## NbPt₂Pd₆ (C2/m), (001) surface plane, 11.8 Å thick layer
HSE06 results
density of states within about 0.2 eV of the Fermi energy: 0.539 states/eV per atom

## ordered Sr₀.₅Ca₁.₅Ge (Pmc2₁)
PET-OMat-S+D3(BJ) (machine-learned potential) results
bulk elastic modulus: 36 GPa

## Tm, (001) film, ~8 Å thick, outermost Tm replaced by La
PBEsol+SOC results
remark: doubtful
net magnetization: 0.46 μ_B/atom

## ordered Ba₀.₅Ca₀.₅Te₂ (P4/nbm), (100) surface plane, 6.9 Å thick layer
r2SCAN results
ionization potential: 5.27 eV

## ordered ZnSe₀.₅Te₀.₅ (Cm), (010) surface plane, 4.1 Å thick layer
r2SCAN results
specific surface energy: 0.28 J m-2

## Hf₂TiNi (P4/mmm)
HSE06 results
remark: doubtful: it includes the strain energy of another functional's geometry
formation energy from the elements: -0.13 eV per atom

## CaWO₄ (C2/c), neutral W interstitial (Wᵢ), relative to the pure elements, supercell of 24 atoms
LDA results
remark: doubtful: it includes the strain energy of another functional's geometry
formation energy: 3.49 eV

## SrPdSn₃ (I4mm)
BEEF-vdW results
density of states within about 0.4 eV of the Fermi energy: 0.329 states/eV per atom

## ordered Al₀.₂₅In₀.₇₅N (Pm-3m)
r2SCAN results
V/N: 11.8 Å^3/atom

## CoPt₂Cu₂ (R-3m)
LDA results
net magnetization: 0.42 μ_B/atom

## Zr₄CN (I4₁md), (110) surface plane, 10.8 Å thick layer
optB88-vdW results
density of states within about 0.2 eV of the Fermi energy: 0.742 states/eV per atom

## Ag₃In₄Sn (P3m1), Ga dopant on an In site (Ga_In) (next to 3 Ag and 9 In), 1 out of 16
r2SCAN+rVV10+SOC results
remark: doubtful
density of states within about 0.4 eV of the Fermi energy: 0.358 states/eV per atom